{"compound": "a-InGaZnO4 at a low density of 4.75 g/cm³", "system": "O atom (neighbours Zn at 1.83 Å (which has 3 O), In at 2.15 Å (6 O), In at 2.20 Å (6 O)), defect-free, quenched sample 8, 1 eV broadening, energy scale calibrated to ZnO's measured peak", "method": "r2SCAN with a full core hole", "remark": "such values missed their lab check; a learned potential made the glass", "onset of the O K-edge absorption (where the cross-section reaches 0.25 Mb) [eV]": 530.51, "centroid of the O K-edge absorption (over 528 to 548 eV) [eV]": 538.25, "peak energy of the O K-edge absorption (1st of 4 peaks) [eV]": 532.6, "peak energy of the O K-edge absorption (2nd of 4 peaks) [eV]": 537.5, "peak energy of the O K-edge absorption (3rd of 4 peaks) [eV]": 540.9, "peak energy of the O K-edge absorption (4th of 4 peaks) [eV]": 546.8}
{"compound": "amorphous 2:1:1 indium-gallium-zinc oxide", "system": "O atom (neighbours Ga at 1.81 Å (which has 4 O), Zn at 1.95 Å (4 O), In at 2.04 Å (5 O)), defect-free, quenched sample 5, 1 eV broadening, energy scale calibrated to ZnO's measured peak", "method": "r2SCAN with a full core hole", "remark": "such values missed their lab check; a learned potential made the glass", "onset of the O K-edge absorption (where the cross-section reaches 0.25 Mb) [eV]": 531.66, "centroid of the O K-edge absorption (over 528 to 548 eV) [eV]": 538.79, "peak energy of the O K-edge absorption (1st of 4 peaks) [eV]": 534.3, "peak energy of the O K-edge absorption (2nd of 4 peaks) [eV]": 536.1, "peak energy of the O K-edge absorption (3rd of 4 peaks) [eV]": 539.1, "peak energy of the O K-edge absorption (4th of 4 peaks) [eV]": 542.6}
{"compound": "amorphous In-Ga-O with In:Ga = 2:1", "system": "O atom (neighbours Ga at 1.97 Å (which has 6 O), In at 2.06 Å (5 O), In at 2.22 Å (6 O), Ga at 2.30 Å (5 O); 2.05 Å from the defect) at an O vacancy (charge +2; the missing O was bonded to 2 In and 1 Ga; nearest metals In at 2.2 Å, In at 2.2 Å, Ga at 2.9 Å, In at 3.1 Å and Ga at 3.2 Å), 1 eV broadening, energy scale calibrated to ZnO's measured peak", "method": "r2SCAN with half a core hole", "remark": "such values missed their lab check; a learned potential made the glass", "onset of the O K-edge absorption (where the cross-section reaches 0.25 Mb) [eV]": 531.14, "centroid of the O K-edge absorption (over 528 to 548 eV) [eV]": 538.77, "peak energy of the O K-edge absorption (1st of 3 peaks) [eV]": 534.6, "peak energy of the O K-edge absorption (2nd of 3 peaks) [eV]": 538.2, "peak energy of the O K-edge absorption (3rd of 3 peaks) [eV]": 541.8}